Compound, Space group, System, Functional, Theoretical band gap [eV]
intermetallic Mg2YZn4, I4/mmm, -, PBEsol, 0.00
Sr2Ca2Mg2AsP3, Cm, +2.25% [001]/[010] shear strain, DD-r2SCANH, 2.11